{"compound": "a-InGaZnO4 functionalized with OH at 6.9 groups/nm²", "system": "surface Ga atom (bonded to H and 3 O; 1.0 Å below the adsorbate-free surface's top heavy atom) beside reacted SiH(NMe2)3 (split into C6H18N3Si (on O) and H (on Ga)), coverage 0.86 per nm²", "method": "r2SCAN ΔSCF on r2SCAN+rVV10 geometries", "remark": "its lab check passed, but had no case like this; one small patch, and a learned potential made the glass; the surface is metastable, as it has a lower form; its calibration, in a metal, may not carry over; other products may be lower", "core-level Ga 2p3/2 binding energy (from the vacuum level of the adsorbate-free surface, calibrated to one measured line) [eV]": 1121.97}